Task: estimate the r²SCAN+rVV10 result for La4Te3Tl (Pm-3m).
Answer: average volume per atom 34.0 A^3/atom

Experimentally, MgSe (zincblende, F-43m) has a band gap of 4.0 eV.
Task: estimate the HSEsol result for rock-salt MgSe.
Answer: calculated band-gap energy 2.66 eV